Simulation summary

compound, space group, system, theory, result
K2PdSe2, #12, -, "the study of doping limits (r2SCAN+rVV10, against HSE06's band edges)", n-type doping limit below the conduction band minimum -0.22 eV; p-type pinning level E_pin − E_VBM -0.53 eV
Ti22Ta2O49, Pm, -, r2SCAN+U, ρ 4.39 g/cc; decomposition energy (negative if stable) 31 meV/atom
HfTa2C3, #129, -, r2SCAN meta-GGA, formation enthalpy -0.82 eV/atom
CrNbO4, #60, -, r2SCANh, volume 10.5 Å³ per atom
Y3GaS6, #36, S-site P (P(S)), "r2SCAN, against HSE06's band edges", defect donor level below the conduction band edge 1.91 eV; acceptor transition level of the dopant relative to the valence-band maximum 1.18 eV; depth of the deepest CTL from the closest band edge 1.18 eV
MgCd3Se4, P-43m, -, r2SCAN+rVV10, compression modulus 53 GPa
(0001)-oriented Au2Al3Pb surface, #164, -, RPBE, adsorption energy of atomic oxygen at the GGA-RPBE level 0.96 eV
Mg5Cd24SnSe30, #1, -, HSEsol, theoretical direct band gap 1.15 eV; bandgap calculated with spin–orbit coupling (SOC) 0.93 eV
Sc4V2O11, #2, -, r2SCAN+U, volume 12.7 Å³ per atom
Y2Te3, Fddd, -, HSE06 hybrid DFT, theoretical electronic band gap 1.29 eV
SiS, #63, -, HSE06 with spin-orbit coupling, theoretical electronic band gap 0.74 eV
CaAlBO4, #82, -, r2SCAN meta-GGA, formation enthalpy -3.10 eV/atom
RbPb2I5, #140, -, vdW-DF3-opt2, net magnetic moment μ 0.00 Bohr magnetons per atom
BaScO3, #221, -, r2SCAN meta-GGA, formation enthalpy -3.05 eV/atom
MgSi2B12, #36, -, "the study of doping limits (r2SCAN, against HSE06's band edges)", p-type pinning level E_pin − E_VBM 0.68 eV; n-type doping limit below the conduction band minimum 1.19 eV; lesser of the p-type doping limit above EV and the n-type doping limit below EC 0.68 eV
Cu2HgGeTeSe3, #8, -, r2SCAN+rVV10, ρ 6.58 g/cc; decomposition energy (negative if stable) 25 meV/atom; E_coh 3.20 eV/atom
V4CoNi3Cu4, P-1, -, r2SCAN meta-GGA, volume 11.7 Å³ per atom
MnFeCoSi, F-43m, -, r2SCAN meta-GGA, volume 10.8 Å³ per atom
KGe3P3, #55, -, r2SCAN+rVV10, ρ 3.37 g/cc; decomposition energy (negative if stable) 10 meV/atom; E_coh 3.64 eV/atom
(0 0 1)-oriented Ba2Ru2Cu4P5 surface, #107, -, r2SCAN meta-GGA, specific surface energy 0.68 J/m2
Cs2NaTaSe4, #70, -, r2SCAN+rVV10, formation enthalpy -1.30 eV/atom
Cu2SiTeSe2, #9, -, r2SCAN+rVV10, net magnetic moment μ 0.00 Bohr magnetons per atom
Bi8Mo7Se14S12, #1, -, r2SCAN+rVV10, ρ 6.27 g/cc; decomposition energy (negative if stable) 15 meV/atom; E_coh 4.01 eV/atom
LiIn2AsTe2, #119, -, r2SCAN+rVV10, formation enthalpy -0.61 eV/atom